Simulation summary

r2SCAN run on ZrC (zirconium carbide) in Fm-3m, vacancy-mediated migration of osmium, on C's site, paired with a vacancy of C (remark: this method missed its lab check) finished: Q at fixed vacancy concentration = 1.66 eV
r2SCAN run on Nb2N (diniobium nitride) in P-31m, vacancy-mediated migration of lithium, on Nb's site, paired with a vacancy of Nb (remark: this method missed its lab check) finished: Q at fixed vacancy concentration = 2.85 eV
PBEsol on r2SCAN geometries run on Ti2AlN in P6_3/mmc, vacancy-mediated migration of lithium, on Al's site, paired with a vacancy of Al (remark: the same calculation in r2SCAN missed its lab check) finished: Q at fixed vacancy concentration = 0.87 eV
PBEsol on r2SCAN geometries run on IrAl in Pm-3m, Si migration by the vacancy mechanism, on Al's site, paired with a vacancy of Al (remark: the same calculation in r2SCAN missed its lab check; an upper bound) finished: Q at fixed vacancy concentration = 2.19 eV
optB86b-vdW on r2SCAN geometries run on TaN (tantalum nitride) in P-62m, vacancy-mediated migration of platinum, on Ta's site, paired with a vacancy of Ta (remark: the same calculation in r2SCAN missed its lab check; may not be converged with the cell's size) finished: Q at fixed vacancy concentration = 3.54 eV
optB86b-vdW on r2SCAN geometries run on NbAl3 (niobium trialuminide) in I4/mmm, vacancy-mediated migration of molybdenum, starting from Mo on Al's site and a vacancy of Al, whose lowest pair has Mo moved to Nb's site (remark: the same calculation in r2SCAN missed its lab check; an upper bound) finished: Q at fixed vacancy concentration = 0.61 eV
optB86b-vdW on r2SCAN geometries run on Ni2Al3 in P-3m1, vacancy-mediated migration of gold, on Ni's site, paired with a vacancy of Ni (remark: the same calculation in r2SCAN missed its lab check; the whole cell distorts, so it may depend on the cell's size; an upper bound) finished: Q at fixed vacancy concentration = 2.51 eV
r2SCAN run on TiN in Fm-3m, Rh migration by the vacancy mechanism, on Ti's site, paired with a vacancy of Ti (remark: this method missed its lab check) finished: Q at fixed vacancy concentration = 2.79 eV
PBEsol on r2SCAN geometries run on TaSi2 (tantalum disilicide) in P6_222, vacancy-mediated migration of rhenium, on Ta's site, paired with a vacancy of Ta (remark: the same calculation in r2SCAN missed its lab check; an upper bound) finished: Q at fixed vacancy concentration = 5.49 eV
RPBE on r2SCAN geometries run on OsAl in Pm-3m, vacancy-mediated migration of copper, on Al's site, paired with a vacancy of Al (remark: the same calculation in r2SCAN missed its lab check; an upper bound; a lower path may be missing) finished: Q at fixed vacancy concentration = 2.83 eV
RPBE on r2SCAN geometries run on Nb4N3 in I4/mmm, Mo migration by the vacancy mechanism, on Nb's site, paired with a vacancy of Nb (remark: the same calculation in r2SCAN missed its lab check) finished: Q at fixed vacancy concentration = 3.39 eV
RPBE on r2SCAN geometries run on Ti2AlC in P6_3/mmc, vacancy-mediated migration of potassium, on Al's site, paired with a vacancy of Al (remark: the same calculation in r2SCAN missed its lab check; a structure wasn't relaxed in its final electronic state) finished: Q at fixed vacancy concentration = 0.47 eV
RPBE on r2SCAN geometries run on RhSi (rhodium silicide) in Pnma, vacancy-mediated migration of zinc, on Si's site, paired with a vacancy of Si, axes b < a < c (remark: the same calculation in r2SCAN missed its lab check) finished: Q at fixed vacancy concentration = 0.59 eV
r2SCAN run on Mo3Al in Pm-3n, vacancy-mediated migration of titanium, on Mo's site, paired with a vacancy of Mo (remark: this method missed its lab check; an upper bound) finished: Q at fixed vacancy concentration = 3.45 eV
RPBE on r2SCAN geometries run on TaC (tantalum carbide) in Fm-3m, vacancy-mediated migration of bismuth, on Ta's site, paired with a vacancy of Ta (remark: the same calculation in r2SCAN missed its lab check; a saddle isn't fully relaxed) finished: Q at fixed vacancy concentration = 4.64 eV
optB86b-vdW on r2SCAN geometries run on MoN (molybdenum mononitride) in Pnma, vacancy-mediated migration of indium, on Mo's site, paired with a vacancy of Mo, axes b < c < a (remark: the same calculation in r2SCAN missed its lab check; the perfect host can distort, which makes this less sure; a structure wasn't relaxed in its final electronic state) finished: Q at fixed vacancy concentration = 2.50 eV
optB86b-vdW on r2SCAN geometries run on MoC (molybdenum monocarbide) in P-6m2, vacancy-mediated migration of indium, on Mo's site, paired with a vacancy of Mo (remark: the same calculation in r2SCAN missed its lab check) finished: Q at fixed vacancy concentration = 2.80 eV
PBEsol on r2SCAN geometries run on NbN (niobium nitride) in P-6m2, vacancy-mediated migration of palladium, on N's site, paired with a vacancy of N (remark: the same calculation in r2SCAN missed its lab check; an upper bound) finished: Q at fixed vacancy concentration = 2.26 eV
PBEsol on r2SCAN geometries run on CoSi2 (cobalt disilicide) in Fm-3m, vacancy-mediated migration of scandium, starting from Sc on Co's site and a vacancy of Co, whose lowest pair has Sc moved to Si's site (remark: the same calculation in r2SCAN missed its lab check) finished: Q at fixed vacancy concentration = 0.81 eV